A15 Nb₃In, vanadium incorporated on the Nb sublattice, 1 of 24 replaced | DFT (PBEsol) | density of states within about 0.4 eV of the Fermi level: 1.324 states/eV per atom
Ru₁₁Rh₃ [#156] | DFT (PBEsol) | density of states within about 0.4 eV of the Fermi level: 0.928 states/eV per atom
HfTiIr₂Co₂Zn₂ [#115], neutral Ir monovacancy, 32-site supercell | DFT (r2SCAN) | density of states within about 0.4 eV of the Fermi level: 0.350 states/eV per atom
MoCo₃Si₅ [#119], Ir incorporated on the Co sublattice (next to 8 Si), 1 of 12 replaced | hybrid DFT (HSE06) | density of states within about 0.4 eV of the Fermi level: 0.181 states/eV per atom